Computed values

With RPBE ΔSCF on r²SCAN+rVV10 geometries, we obtain for a surface Ir atom (bonded to 9 Ir, and to O of the adsorbate; 1.2 Å below the adsorbate-free surface's top heavy atom) beside intact adsorbed H2O on Ir(111), with a quarter layer of O in fcc hollows (2×2) (coverage 0.98 per nm²) an Ir 4f7/2 core-level binding energy relative to EF (calibrated against one experimental peak) of 60.44 eV and a binding energy offset of the iridium 4f7/2 photoemission peak from the substrate's own peak of -0.37 eV.